tetragonal (P42/nmc) HfO2 with Al on 6.25% of the cation sites and compensating vacancies on 1.56% of the O sites, clamped to the polar phase's (001) plane at -1% biaxial strain, in its own lowest orientation, one quasi-random Hf30Al2O63 cell; r2SCAN+rVV10 (remark: the tetragonal cell is distorted, and is tetragonal only on average); V per cation 32.51 Å3; mean in-plane stress (tensile positive) -4.7 GPa
gaseous NiMe⁺, triplet, cation of: methylnickel; B2GP-PLYP-D3(BJ)//ωB97X-D3(BJ) (remark: the singlet is spin-contaminated, so the true gap is probably about twice this); electronic energy difference (singlet minus triplet) 0.02 eV
Ru single atom + V_Se(top) + V_Se(bottom), same column, in free-standing 1H-MoSe2 monolayer; rev-vdW-DF2 on r2SCAN+rVV10 geometries (remark: not checked against measurements; leaving the opening costs more); penetration barrier through the sheet from the landing site 1.17 eV
beta-Si3N4 in P63/m, Fe on Si's site, charge -2, 4 unpaired electrons, no free-carrier scattering, averaged over directions; HSE06 (partly with r2SCAN force constants) + T-matrix and Boltzmann transport (remark: the same calculation in r2SCAN missed its lab check on dopants that give free carriers; the defect's scattering is probably a little low; leaves out scattering by the defect's spin or reorientation; may not be converged in the phonon mesh; this method makes the pure crystal's conductivity far too high; a defect's relative effect may be much too large); threshold defect concentration (10% decrease in lattice thermal conductivity κ_lat, 300 K) 2.5e+18 cm⁻³; threshold defect concentration (50% decrease in lattice thermal conductivity κ_lat, 300 K) 3.9e+19 cm⁻³
NH2NH on Ru(0001) in the presence of preadsorbed acac (2.5 ligands/nm²), 1.59 nm² cell, acac: acetylacetonate; rev-vdW-DF2; nearest-neighbour N_ads–Ru_surf distance 2.10 Å; longest nitrogen-hydrogen bond length in the adsorbate 1.04 Å; intra-adsorbate N–N bond length 1.45 Å
a free-standing (111) film of 5 cation layers cut from polar orthorhombic (Pca21) HfO2, polar axis c, at -3% biaxial strain, bare, faces named by its polarization as cut; one-shot HSE06 on r2SCAN+rVV10 orbitals and geometries (remark: not checked against measurements; the film left that phase as it relaxed, and what it became depends on the search; the k-mesh can miss a band edge); ionisation potential at the positive polar surface 8.22 eV; IE of the P⁻ face 8.23 eV; electron affinity of the positive polar surface 2.17 eV; electron affinity of the negative polar surface 2.18 eV; calculated energy band gap (counting any surface states) 6.0 eV
rs-GaN doped with 2.08 cation% Be and 2.08 anion% O, stress-free, one quasi-random Ga47BeN47O cell; PBEsol (remark: not checked against measurements); unit-cell dimension a 4.218 Å
TiB2 in P6/mmm, molybdenum diffusing by the vacancy mechanism, on Ti's site, paired with a vacancy of Ti; r²SCAN; QTAIM charge of Mo in the ground-state configuration 1.05 e; μ(Mo) in the lowest-energy state 0.0 μ_B; defect relaxation volume in the ground state -2.2 Å3; shortest Mo–B interatomic distance in the most stable configuration 2.37 Å; shortest Mo–Ti interatomic distance in the most stable configuration 3.01 Å
gas-phase dissociation ZrEt⁺ (rearranged) → Zr⁺ + C2H5; ωB97M-V//ωB97X-D3(BJ) (remark: not checked against measurements; an atom's spin-orbit lowering may be too small); 0 K dissociation energy 3.11 eV
gas-phase reaction Hf(OEt)4 + H2S → Hf(OEt)3(SH) + EtOH; PBE0-D3(BJ) (remark: not checked against measurements; the saddle lies below the separated products; the barrier from the reactants' complex may be much higher); enthalpy of activation at 298 K (one step, relative to separated reactants) -1.3 kJ mol⁻¹; ΔS‡ (298 K, 1 bar), one step, relative to separated reactants -179 J/(mol K)
diamond cubic Si in Fd-3m, interstitial Zr, charge +2, spin 1, about C3v symmetry, nucleus: Si with 4 Si at 2.35 Å, 6.12 Å from the atom with the most spin, mean of 6 alike; PBEsol on HSE06 geometries (remark: the isotropic part lacks core polarization); ²⁹Si isotropic hyperfine coupling constant -3.61 MHz; anisotropic part b of the silicon-29 hyperfine interaction (where A∥ = a + 2b) -0.48 MHz
free-standing (100) slab of polar orthorhombic (Pca21) ZrO2 with 2 cation layers, polar axis c, with 2 × (O replaced by 2 F) on each face per 26 Å² cell; r2SCAN+rVV10 (remark: not checked against measurements); surface relaxation of the metal-layer spacing d_1,2 compared with the bulk crystal (first layer outermost, mean of both surfaces) 1.7 %